Q: What does r2SCAN+rVV10 give for ZrIr3Si2 (C2/m)?
A: The V/N is 15.3 A^3/atom.